With DFT (r2SCAN), we obtain for Th₄CoPd₁₄In (001) (C2/m, no. 12) a surface energy of 1.24 J/m². With r²SCAN+rVV10, we obtain for Co₂Ni (011̄1) (P3̄m1, no. 164) a surface energy of 2.61 J/m².